compound, space group, system, method, result
Ta5V5Ge6, Amm2, "Ga substituting for Ge (site 2 of 4), 1 in 12", PBEsol, density of states within about 0.4 eV of the Fermi level 0.683 states/eV per atom
ZrPtCuAl, F-43m, -, PBEsol, lowest optical phonon at the zone centre (negative if imaginary) 91.65 cm⁻¹